Task: estimate the r2SCAN on HSE06 geometries result for a Fe–Au defect pair (Fe_i–Au_Si) in elemental silicon-I (charge -1, spin 2, about Cs symmetry, nucleus: Si with 4 Si at 2.34 to 2.41 Å and 1 Fe at 2.57 Å, 2.57 Å from the atom with the most spin) (remark: the ground state is unsure; the isotropic part lacks core polarization).
Answer: ²⁹Si isotropic hf coupling (A_xx + A_yy + A_zz)/3 -9.33 MHz and axial component b of the ²⁹Si hyperfine tensor (A∥ = a + 2b) 1.00 MHz

Task: estimate the PBEsol on HSE06 geometries result for substitutional vanadium on the Si site neighboring substitutional B on the C site in 4H-carborundum (4H polytype, charge -1, spin 1/2, on the quasi-cubic site of C and the quasi-cubic site of Si, about Cs symmetry, nucleus: Si with 3 C at 1.90 to 1.92 Å and 1 B at 1.92 Å, 3.21 Å from the atom with the most spin, mean of 2 alike) (remark: a mean over unlike nuclei or directions; sensitive to the k-mesh; the isotropic part lacks core polarization).
Answer: ²⁹Si isotropic hf coupling (A_xx + A_yy + A_zz)/3 -37.4 MHz and axial component b of the ²⁹Si hyperfine tensor (A∥ = a + 2b) -1.34 MHz